AlNaSSe (#9) by r2SCAN → ΔE(VB1–VB2) 0.17 eV
ClF$_{2}$KMn (#123) by r2SCAN+U → energy separation to the next valence band of the same spin 0.31 eV